Calculated properties

HSE06 hybrid DFT gives Fe at the Mg position (FeMg) in cubic MgSc$_3$S [Pm-3m, #221] (1 in 8) an energy of substitution of 0.99 eV.
GGA-PBEsol gives triclinic ordered Cu$_2$GeTe$_{2.5}$Se$_{0.5}$ [P1, #1] a calculated bandgap energy of 0.00 eV.
TASK gives Pu2O2S [P-3m1] a total magnetic moment per atom of 2.00 μ_B/atom.
HSE06 hybrid DFT gives the (110) surface of HfZr2Zn3 [P4/mmm] (11.6 Å film) (remark: doubtful: it includes the strain energy of another functional's geometry) an E$_{surf}$ of 1.92 J m⁻².
r2SCAN meta-GGA gives a neutral Y monovacancy (VY) (site 3 of 3) in rhombohedral Y$_5$C [R-3m, #166] (24-atom cell, Y-rich) an E$_f$ of 2.10 eV.
PET-OMAD-S (machine-learned potential) gives Ge at the Sb position (GeSb) in tetragonal Au$_2$In$_2$SnSb [P-4m2, #115] (1 in 4) an energy of substitution of 0.10 eV.
GGA-PBEsol gives orthorhombic YPdGa [Pnma, #62] an enthalpy of formation of -0.93 eV atom⁻¹.
r2SCAN+rVV10 predicts that LuCo3B2 [P6/mmm] has a mean density of states in a window of roughly ±0.4 eV centred on E$_F$ of 0.561 states/eV per atom.
r2SCAN meta-GGA predicts that Se at the P position (SeP) (5-fold site) in tetragonal La$_2$Ir$_2$Pt$_2$P$_3$ [I-4m2, #119] (1 in 12) has an energy of substitution of 1.34 eV.
r2SCAN meta-GGA predicts that the trigonal Co$_3$PdNi$_2$(11-20) surface [P3m1, #156] (3.8 Å film) has a mean density of states in a window of roughly ±0.2 eV centred on E$_F$ of 0.812 states/eV per atom, a spin polarisation in the vicinity of the Fermi level of -68.32 % and a largest on-site spin moment of 2.189 μB.
MACE-MPA-0+D3(BJ) (machine-learned potential) predicts that a neutral H interstitial in HgZn7S8 [Cm] (32-atom cell, from the pure elements) has an E$_f$ of 0.66 eV.
HSE06 hybrid DFT predicts that Rb substituting for Ba in BaZnIn4 [P21/m] (1 in 4) has a mean density of states in a window of roughly ±0.4 eV centred on E$_F$ of 0.356 states/eV per atom.
r2SCAN meta-GGA gives P at the Se position (PSe) in trigonal Hf$_6$PtSe$_2$ [P31m, #157] (1 in 12) a mean density of states in a window of roughly ±0.4 eV centred on E$_F$ of 0.508 states/eV per atom.
r2SCAN meta-GGA gives Al at the Fe position (AlFe) in tetragonal Ta$_4$FeCu [P4/mcc, #124] (1 in 4) a mean density of states in a window of roughly ±0.4 eV centred on E$_F$ of 0.934 states/eV per atom.
GGA-PBEsol gives Y2VAsO8 [I-4m2] a mass per unit volume of 4.551 g/cm³, an avg. NN distance r$_{NN}$ of 1.806 Å, a lattice parameter a of 7.086 Å, a lattice parameter c of 6.273 Å, a mean bond length at the V site for 4-fold coordination of 1.710 Å and a mean bond length at the As site for 4-fold coordination of 1.708 Å.
rVV10 gives P at the S position (PS) (site 3 of 3) in rhombohedral ordered InSbS$_{1.5}$Te$_{1.5}$ [R3m, #160] (1 in 12) an energy of substitution of 1.63 eV.
r2SCAN meta-GGA predicts that a slab model of the (100) surface of YMn2GeSi (about 8 Å thick, with Cr for the outermost Mn) has a mean density of states in a window of roughly ±0.2 eV centred on E$_F$ of 0.651 states/eV per atom, a spin polarisation in the vicinity of the Fermi level of 22.17 % and a largest on-site spin moment of 3.329 μB.
HISS+SOC gives the rhombohedral Cs$_4$BeP$_2$(10-10) surface [R-3m, #166] (8.6 Å film) a calculated bandgap energy of 0.66 eV.
GGA-PBEsol gives the tetragonal Sc$_2$MnGe$_2$(100) surface [P4/mbm, #127] (9.8 Å film) (remark: not the ground state) a mean density of states in a window of roughly ±0.2 eV centred on E$_F$ of 0.928 states/eV per atom, a spin polarisation in the vicinity of the Fermi level of -33.76 % and a largest on-site spin moment of 3.352 μB.
GGA-PBEsol gives Bi at the S position (BiS) (site 3 of 4) in monoclinic RbNbS$_3$ [Cm, #8] (1 in 18) a calculated widest gap in the density of states around E$_F$ of 0.486 eV and a calculated energy of the lowest unoccupied state relative to the highest occupied state of 0.339 eV.
PET-MAD-S 1.6 (machine-learned potential) predicts that Pb substituting for Sn in α-Sn [Fd-3m] (1 in 32) has an energy of substitution of 0.27 eV.
HSE06 hybrid DFT gives a (0001) film of AuCu2Sn4 (about 9 Å thick (on the ordered crystal's own axes), with Bi for the outermost Sn) a mean density of states in a window of roughly ±0.2 eV centred on E$_F$ of 0.434 states/eV per atom.
TM gives hexagonal TiZnGa [P-6m2, #187] a calculated bandgap energy of 0.00 eV.
GGA-PBEsol gives C at the Se position (CSe) in zinc-blende cadmium selenide (1 in 16) (remark: doubtful: the moment doesn't fit the electron count, so bands are partly filled on this k-mesh) a calculated widest gap in the density of states around E$_F$ of 0.327 eV and a calculated energy of the lowest unoccupied state relative to the highest occupied state of 0.000 eV. In experiments on undoped CdSe (zincblende, F-43m), the band gap is 1.7 eV (300 K).